First-principles data

Q: What does PBE+D3(BJ) give for a substitutional I impurity at the S site (I_S) (site 1 of 3) in ordered ZrS1.5Te0.5 (#156) ((0001) biaxial strain ε∥ = +3% (ordered-cell indexing), 1 of 12 sublattice sites) (remark: doubtful: the average over energy may be far from the value at the Fermi level itself, and can even change the other way)?
A: The density of states within about 0.4 eV of the Fermi energy is 0.461 states/eV per atom.

Q: What does r2SCAN give for a substitutional Bi impurity at the Sb site (Bi_Sb) in GaMg6Sb (#25) (1 of 4 replaced)?
A: The density of states within about 0.4 eV of the Fermi energy is 0.405 states/eV per atom.

Task: estimate the PBEsol result for HfMoN2 (#187).
Answer: density of states within about 0.4 eV of the Fermi energy 0.541 states/eV per atom

Q: What does PBEsol give for a substitutional Ir impurity at the Rh site (Ir_Rh) in H4Li4Rh (#87) (1 of 4 replaced)?
A: The density of states within about 0.4 eV of the Fermi energy is 0.137 states/eV per atom.

Task: estimate the PBEsol result for a substitutional Te impurity at the P site (Te_P) (9-fold site) in Co6LiP4 (#187) (25% Te-doped).
Answer: density of states within about 0.4 eV of the Fermi energy 0.622 states/eV per atom

Task: estimate the r2SCAN result for a substitutional Bi impurity at the Ti site (Bi_Ti) (site 1 of 3) in CN3NbTi3 (#160) (1 of 12 replaced).
Answer: density of states within about 0.4 eV of the Fermi energy 0.379 states/eV per atom

Q: What does vdW-DF give for Mn2Se4Zn (#227)?
A: The density of states within about 0.4 eV of the Fermi energy is 0.490 states/eV per atom, the spin polarization near the Fermi level is 40.21 % and the largest single-site spin moment (m_max) is 3.694 μB.

Task: estimate the r2SCAN result for a neutral Co-on-Si antisite defect (Co_Si) (next to 2 Co and 2 Ni) in Co3NiSi8 (#65) (24 atoms per supercell).
Answer: density of states within about 0.4 eV of the Fermi energy 0.323 states/eV per atom, spin polarization near the Fermi level 4.37 %, net magnetic moment of the simulation cell (spin only) 2.629 μB and largest single-site spin moment (m_max) 1.871 μB

Task: estimate the PBEsol result for a substitutional As impurity at the Si site (As_Si) in ordered Ge0.875Si0.125 (#146) (1 of 4 replaced) (remark: doubtful).
Answer: density of states within about 0.4 eV of the Fermi energy 0.240 states/eV per atom

Q: What does r2SCAN+rVV10 give for Bi substituting for Se in TaSeTe (R3m) (25% Bi)?
A: The density of states within about 0.4 eV of the Fermi energy is 0.653 states/eV per atom.

Task: estimate the TPSS result for a substitutional Ge impurity at the Al site (Ge_Al) in AlCuNi (#156) (11.1% Ge-doped).
Answer: density of states within about 0.4 eV of the Fermi energy 0.576 states/eV per atom

Task: estimate the PBE result for a neutral Hf-on-Nb antisite defect (Hf_Nb) (site 1 of 3) in ordered HfTa1.5Nb1.5C4 (#1) (32 atoms per supercell).
Answer: density of states within about 0.4 eV of the Fermi energy 0.303 states/eV per atom

Task: estimate the optB88-vdW result for MoS3SeTa (#156) (remark: doubtful).
Answer: density of states within about 0.4 eV of the Fermi energy 0.346 states/eV per atom

Task: estimate the PBE result for a substitutional Mn impurity at the Zn site (Mn_Zn) in Cu5Zn2 (#166) (12.5% Mn-doped).
Answer: density of states within about 0.4 eV of the Fermi energy 0.348 states/eV per atom, spin polarization near the Fermi level -12.01 %, net magnetic moment of the simulation cell (spin only) 3.024 μB and largest single-site spin moment (m_max) 3.095 μB

Task: estimate the LAK result for N5Nb3PTa3 (#5).
Answer: density of states within about 0.4 eV of the Fermi energy 0.055 states/eV per atom

Q: What does PBE give for GePdPtSi (#6)?
A: The density of states within about 0.4 eV of the Fermi energy is 0.261 states/eV per atom.

Q: What does PBEsol give for As substituting for Sn (site 2 of 7) in Ge5Sn7 (Cm) (7.14% As)?
A: The density of states within about 0.4 eV of the Fermi energy is 0.231 states/eV per atom.

Q: What does r2SCAN give for Ga substituting for Si in TiMoSi (Ima2) (1 in 8)?
A: The density of states within about 0.4 eV of the Fermi energy is 0.702 states/eV per atom.

Task: estimate the rev-vdW-DF2 result for a neutral O-site vacancy (V_O) in romarchite (tin(II) oxide) (32 atoms per supercell).
Answer: density of states within about 0.4 eV of the Fermi energy 0.067 states/eV per atom

Q: What does PBE give for a substitutional Au impurity at the Ag site (Au_Ag) in AgAlCu2 (#10) (25% Au-doped)?
A: The density of states within about 0.4 eV of the Fermi energy is 0.285 states/eV per atom.

Q: What does r2SCAN give for a substitutional In impurity at the Si site (In_Si) in LiRh2Si2 (#127) (1 of 12 replaced)?
A: The density of states within about 0.4 eV of the Fermi energy is 0.237 states/eV per atom.

Task: estimate the PBEsol result for a substitutional O impurity at the N site (O_N) (site 2 of 2) in NNbTa (#157) (1 of 9 replaced).
Answer: density of states within about 0.4 eV of the Fermi energy 0.424 states/eV per atom

Task: estimate the PBE result for Si substituting for Bi in CuBi (P63/mmc) (1 in 16) (remark: doubtful: the average over energy may be far from the value at the Fermi level itself, and can even change the other way).
Answer: density of states within about 0.4 eV of the Fermi energy 0.387 states/eV per atom

Q: What does PBEsol give for ordered PdNiGe0.5Si1.5 (#6)?
A: The density of states within about 0.4 eV of the Fermi energy is 0.316 states/eV per atom.